hafnium diboride (HfB2) (No. 191), vanadium impurity atoms dissolved, element-rich limits at μi = μi(pure element) or where a vacancy formation energy reaches zero, other compounds neglected / DFT (r2SCAN) (remark: not checked against measurements; may not be converged with the cell's size; this route is in doubt) / activation energy for interstitial diffusion at equilibrium under Hf-rich conditions, referenced to the most stable site 10.69 eV / activation energy for interstitial diffusion at equilibrium under B-rich conditions, referenced to the most stable site 13.90 eV
heavily Mg-doped InAlP2 (P-4m2) with 6.25% substitution on the Al sublattice (6.8×10²⁰ cm⁻³), ordered alloy supercell, periodic charge-neutral doping, pristine r2SCAN lattice constants, SOC not included / TASK on r²SCAN geometries (remark: the same calculation in HSE06 missed its lab check; the band edge that is followed isn't the host's outermost in this method) / theoretical energy gap change due to doping, between the band edges of host character 0.004 eV
titanium silicon carbide (Ti3SiC2) (No. 194), In_C / DFT (r2SCAN) (remark: not checked against measurements) / dissolution energy of In with bulk In and diamond as reference states 7.69 eV
beta-gallium oxide (No. 12), Sb_Ga, Ga sublattice position coordinated by 6 O atoms, mean separation 2.00 Å, total spin magnetization 1 μB (charge state +1), 0 μB (charge state 0) / DD-r²SCAN (remark: one charge is never the lowest (negative U); from an extrapolated curve; such barriers missed their lab check, and real ones can be far lower) / classical barrier to electron trapping by the defect in charge state +1, from configuration-coordinate curves 0.02 eV